DFT (r2SCAN) gives orthorhombic Cs2WO4 (Pnma) a theoretical minimum direct band gap of 5.52 eV.
VASP (PBEsol with hybrid band edges) predicts that SiC (polytype 4H, dopant Al, dopant concentration 10^20.4/cm³, growth temp. 1750 °C, anion share 0.8) has a log₁₀(p/cm⁻³) of 17.55, a log₁₀(solubility/cm⁻³) of 19.69 and a supersaturation Δμ of 0.450 eV.
r2SCAN+rVV10 predicts that hexagonal Ba3MgSe2S3 (21-30) (P63/mcm) has a surface energy of 0.57 J m⁻².
r2SCAN+rVV10 gives the (001) surface of LaRuGe (P4/nmm) a work function Φ of 2.37 eV.
DFT (r2SCAN) predicts that cubic NbN (Fm-3m) has a theoretical density of 8.27 g/cm^3, a cohesive energy of 6.72 eV atom⁻¹ and a density of states at the Fermi level of 0.43 per eV per atom. In experiments on it, the density is 8.43 g/cm³ (B1 (NaCl)) and the cohesive energy is 7.405 eV per atom (NaCl type).
r2SCAN+rVV10 predicts that monoclinic CrMoO4(P2O7) (P21/m) has a theoretical density of 3.45 g/cm^3 and a cohesive energy of 5.25 eV atom⁻¹.
DFT (r2SCAN) gives the (101) surface of Re5Si3 (I4/mcm) a work function Φ of 4.91 eV.
DFT (PBE) gives hexagonal CsY2Te3 (0001) (P-6m2) a work function Φ of 1.54 eV.
DFT (r2SCAN) predicts that monoclinic CaAl2ThO6 (P21/m) has a theoretical energy band gap of 5.02 eV.
Our DFT code (PBEsol) gives HfO2: monoclinic HfO2 with 1 C and 4 H added, in charge state +2, structure df7f60 a relative energy (starting structure = 0) of -4.99 eV.
hybrid DFT (HSE06) gives threefold vacancy beside Sc in HfO2, 4 nm on 3.45 nm of SiO2 a binding energy E_bind of 0.912 eV.
PySCF (B3LYP, small basis) predicts that BCl3, 100 °C has a reaction energy on the oxide surface of -0.56 eV, a common logarithm of the selectivity for the oxide surface of -3.69, a log₁₀ of the exposure needed for conformal coating of the hole (Pa·s) of 3.62 and a decimal logarithm of the fractional coverage on the more slowly coated surface of -3.20.